| Compound | Case | Theory | Remark | Isotropic hyperfine parameter a for zirconium-91 [MHz] |
|---|---|---|---|---|
| m-ZrO$_2$ | Cl at the O position neighboring an O vacancy, charge -2, spin 1/2, on the O site with 4 Zr at a mean 2.21 Å and the O site with 3 Zr at a mean 2.09 Å, about C1 symmetry, nucleus: Zr with 7 O at 2.06 to 2.25 Å, 3.44 Å from the atom with the most spin | r2SCAN on HSE06 geometries | hardly checked against measurements for such a metal; much of the isotropic part may be the PAW potential's error; the isotropic part is numerically unsure by about 3 MHz; the orbital term is left out, and may be large; the isotropic part lacks core polarization; in a test radical the isotropic part was over 25% off the all-electron value | -3.72 |